Computed values

PBEsol run on Zr3Nb5C4N4 [P1], neutral vacant zirconium site (Va_Zr) (next to 4 C and 2 N), 32-atom cell finished: mean density of states in a window of roughly ±0.4 eV centred on EF = 0.352 states/eV per atom
r²SCAN run on Pt5Cu6 [P1], neutral vacant platinum site (Va_Pt) (site 2 of 5), 33-atom cell finished: mean density of states in a window of roughly ±0.4 eV centred on EF = 0.649 states/eV per atom